Computed values

formula	space group	theory	bandgap (r2SCAN, SOC included) [eV]
Li2TlNpO6	R3	r2SCAN with spin–orbit coupling	0.89
RbAg2BiCl6	R3, rhombohedral	r2SCAN with spin–orbit coupling	2.04
ordered AgTa0.5Nb0.5O3	P21212, orthorhombic	r2SCAN with spin–orbit coupling	2.05
(NH4)2SnF6	P-3m1, trigonal	r2SCAN with spin–orbit coupling	6.37
Ca4Si3O9(OH)2	Ama2, orthorhombic	r2SCAN with spin–orbit coupling	5.52
UO2(NO3)2·6H2O	Cmc21, orthorhombic	r2SCAN with spin–orbit coupling	2.63
Tl2InAlSe4	C2	r2SCAN with spin–orbit coupling	1.85
Rb2Pt(IO3)6	R-3, rhombohedral	r2SCAN with spin–orbit coupling	2.70